Computed values

## Mg3CdAt8 in I-42m
rVV10 results
electron effective mass m*: 0.17 m_0

## BaSr3ZnAu intermetallic in Pmm2
MACE-MPA-0 (machine-learned potential) results
Debye temperature from elastic constants: 123.9 K

## RhAl3 in Cmcm
r2SCAN results
ρ_calc: 5.296 g/cm3
avg. NN distance r_NN: 2.610 Å
cell length a: 7.580 Å
lattice constant b: 8.020 Å
lattice parameter c: 3.793 Å
mean Rh-site bond distance (CN = 12): 2.733 Å

## Hg4ZnSSe4 in R3m
HSE06 results
calculated energy gap: 0.2 eV

## InAl3PAs3 in Pmm2, at 4 GPa
r2SCAN results
atomic volume: 22 Å³ per atom

## CuC2NH2I in P-1
rVV10 results
polycrystalline shear modulus in the Voigt-Reuss-Hill approximation: 6.82 GPa
VRH Young's modulus: 18.26 GPa
maximum zone-centre vibrational frequency of the computational cell: 3095 cm-1
Poisson's ratio from the Hill-averaged bulk and shear moduli: 0.339

## BaHfP2O8 in P-3m1
HSE12 results
atomic volume: 15 Å³ per atom

## LuNbO4 in I41/amd, at 6 GPa
r2SCAN results
atomic volume: 14 Å³ per atom

## MgCd2Sn in P4/mmm
MS1 results
atomic volume: 22 Å³ per atom

## In2Si (indium silicide) in I4/mcm
r²SCAN+D3(BJ)-ATM results
density of states N(E) averaged over approximately E_F ± 0.2 eV: 0.377 states/eV per atom

## 1T-PtS2, (10-10) biaxial strain, ε = +1.5%
SevenNet-l3i5+D3(BJ) (machine-learned potential) results
E(ε) − E(0): 2.793 meV atom⁻¹
mean biaxial stress (tension positive): 1.652 GPa

## Sn3Ge2Si3 in P3m1, under 2 GPa pressure
HSE06 results
density of states N(E) averaged over approximately E_F ± 0.2 eV: 0.107 states/eV per atom

## In2Te2BrI in Cm
r²SCAN+D3(BJ) results
calculated energy gap: 1.5 eV

## Zr2Ti2PbAs in I4mm
WC results
remark: doubtful: it includes the strain energy of another functional's geometry
formation energy: -0.6 eV atom⁻¹

## In2LuAlSe4S2 in P1
PBEsol results
formation energy: -0.9 eV atom⁻¹

## KInC2O6 in R-3, +0.8% biaxial strain in the (0001) plane
r2SCAN results
E(ε) − E(0): 0.594 meV atom⁻¹
mean biaxial stress (tension positive): 0.916 GPa